crystal, symmetry, system, theory, result
ScGeSe₂I, "I4̄m2, No. 119", -1.6% (001) biaxial strain, PBEsol, ε_zz (z normal to the (001) plane) 1.107 %
Gd2Ru3Ge5, Ibam, -, PBE+U, heat of formation -0.6 eV/atom
ordered Sc₀.₂₅Ga₀.₂₅Al₀.₅N, "P4̄2m, No. 111", "+1.6% biaxial strain parallel to (001), zero out-of-plane strain", PBEsol, calculated electronic band gap 2.8 eV
gamma-InSe, R3m, -2% uniaxial strain along [0001], LDA, "ΔE vs. the undeformed cell 1.594 meV atom⁻¹; σ (uniaxial, tension positive) -0.757 GPa"